With r2SCAN+rVV10, we obtain for CsErTa6Cl18 (P-31c) a Cs-site V_zz of 3.77 ×10²¹ V/m², a η of the EFG at Cs of 0.00, a modulus of the cesium nuclear quadrupole coupling e²Qq/h of 0.313 MHz, a highest pure quadrupole resonance frequency of cesium of 0.067 MHz, a Ta-site V_zz of -9.55 ×10²¹ V/m² and a η of the EFG at Ta of 0.15. With r2SCAN+rVV10, we obtain for La5SnTe4 (#87) a Sn-site V_zz of 3.55 ×10²¹ V/m², a η of the EFG at Sn of 0.00, a Te-site V_zz of 1.93 ×10²¹ V/m² and a η of the EFG at Te of 0.11. With r2SCAN, we obtain for Ca10(AsO4)6S (#147) an As-site V_zz of -2.33 ×10²¹ V/m², a η of the EFG at As of 0.42, a modulus of the arsenic nuclear quadrupole coupling e²Qq/h of 17.6 MHz, a highest pure quadrupole resonance frequency of arsenic of 9.03 MHz, a S-site V_zz of 3.20 ×10²¹ V/m² and a η of the EFG at S of 0.00. Calculations on Y2NiIrZn (#44) with r2SCAN yield an Y-site V_zz of -6.77 ×10²¹ V/m², a η of the EFG at Y of 0.83, a Ni-site V_zz of 6.31 ×10²¹ V/m², a η of the EFG at Ni of 0.69, a modulus of the nickel nuclear quadrupole coupling e²Qq/h of 24.7 MHz and a highest pure quadrupole resonance frequency of nickel of 13.3 MHz.